According to DFT-r2SCAN, magnesium mercury lead oxide (MgHg2PbO4) [Pmmm] (at 3 GPa) (remark: doubtful) has a density of electronic states g(E) within roughly 0.2 eV on either side of the Fermi level of 0.081 states/eV per atom.

At the LAK level, B2NAs [P-3m1] (on the lattice of B2NP) shows a density of electronic states g(E) within roughly 0.2 eV on either side of the Fermi level of 0.234 states/eV per atom.

At the PBE+D3(BJ) level, Al2GaNAs2 [P3m1] shows a density of electronic states g(E) within roughly 0.2 eV on either side of the Fermi level of 0.101 states/eV per atom.

According to DFT (LDA), intermetallic MoAl2 [Fm-3m] has a density of electronic states g(E) within roughly 0.2 eV on either side of the Fermi level of 1.275 states/eV per atom and an average Fermi velocity of 3.536 10⁵ m/s.